{"formula": "WSnO5", "sg": "Pmc21", "case": "-1% uniaxial strain along [001]", "xc": "r²SCAN", "unit-cell parameter a [Å]": 3.437, "b-axis length [Å]": 11.87, "unit-cell parameter c [Å]": 5.381, "density [g/cm^3]": 5.787, "mean nearest-neighbour (NN) spacing [Å]": 1.845, "shortest O–neighbor distance in the first coordination shell [Å]": 1.708}
{"formula": "β-Cu2P2O7", "case": "-1% biaxial strain in the (100) plane", "xc": "GGA-PBEsol", "remark": "not the ground state", "unit-cell parameter a [Å]": 6.990, "b-axis length [Å]": 8.044, "unit-cell parameter c [Å]": 4.541, "density [g/cm^3]": 4.157, "mean nearest-neighbour (NN) spacing [Å]": 1.601, "shortest Cu–neighbor distance in the first coordination shell [Å]": 1.905, "observed": "unstrained Cu2P2O7 (C2/c): density = 4.15 g/cm³"}
{"formula": "Mn", "sg": "Im-3m", "case": "at 6 GPa", "xc": "GGA-PBEsol", "unit-cell parameter a [Å]": 2.737, "density [g/cm^3]": 8.897, "mean nearest-neighbour (NN) spacing [Å]": 2.370, "shortest Mn–neighbor distance in the first coordination shell [Å]": 2.370, "distance from manganese to the furthest atom in its first coordination sphere [Å]": 2.370, "ΔV/V0 [%]": -2.167, "observed": "Mn (cubic (complex), I-43m) at ambient pressure: density = 7.44 g/cm³ (295 K)"}
{"formula": "ZnGeCrO4", "sg": "Pnma", "xc": "PBE+U", "unit-cell parameter a [Å]": 10.54, "b-axis length [Å]": 6.434, "unit-cell parameter c [Å]": 5.019}